DFT results

When Li3Sc3Ge2As in P-62m, No. 189 is calculated with r2SCAN meta-GGA, the volume is 17.5 Å³/atom.